DFT results

| compound | space group | theory | result |
|---|---|---|---|
| Ca3Ga2O6 | I4/mmm | r2SCAN+rVV10 | calculated density 4.43 g cm⁻³; energy above the lowest-energy combination of other phases 59 meV/atom; E<sub>coh</sub> per atom 5.45 eV/atom |
| AgCd<sub>3</sub> | P-6m2 | r²SCAN | calculated density 9.21 g cm⁻³; energy above the lowest-energy combination of other phases 20 meV/atom; E<sub>coh</sub> per atom 1.55 eV/atom; total DOS at the Fermi energy 0.27 per eV per atom |